r2SCAN+rVV10 predicts that B<sub>6</sub>P(10-11) with a CaCl<sub>2</sub>(110) overlayer has a d<sub>min</sub> (film–substrate) of 1.85 Å and an interfacial dipole energy of 0.0132 eV.
r2SCAN+rVV10 gives Bi<sub>4</sub>Si<sub>3</sub>O<sub>12</sub>(100) with a Mo(100) overlayer a d<sub>min</sub> (film–substrate) of 2.01 Å and an interfacial dipole energy of -0.686 eV.
r2SCAN+rVV10 predicts that MgAs<sub>4</sub>(103) with a Ti<sub>2</sub>O(01-11) overlayer has a d<sub>min</sub> (film–substrate) of 2.42 Å and an interfacial dipole energy of -0.826 eV.
r2SCAN+rVV10 predicts that BaSe<sub>3</sub>(100) with a V(111) overlayer has a d<sub>min</sub> (film–substrate) of 2.47 Å and an interfacial dipole energy of -0.672 eV.
r2SCAN+rVV10 predicts that Fm-3m Ag(111) on I4/mcm TlInSe2(110) has a d<sub>min</sub> (film–substrate) of 2.76 Å and an interfacial dipole energy of 0.849 eV.
r2SCAN+rVV10 predicts that KBr(100) with a RhSi(100) overlayer has a d<sub>min</sub> (film–substrate) of 2.79 Å and an interfacial dipole energy of 1.53 eV.
r2SCAN+rVV10 predicts that InGaAs<sub>2</sub>(100) [zincblende (110)] with a Nb<sub>3</sub>Se<sub>4</sub>(10-10) overlayer has a d<sub>min</sub> (film–substrate) of 2.55 Å and an interfacial dipole energy of -0.871 eV.
r2SCAN+rVV10 gives PbS(100) with a LaS(100) overlayer a d<sub>min</sub> (film–substrate) of 2.96 Å and an interfacial dipole energy of -1.18 eV.